Calculated properties

* GdNiSi (space group I41md): HISS net magnetization 2.40 μB per atom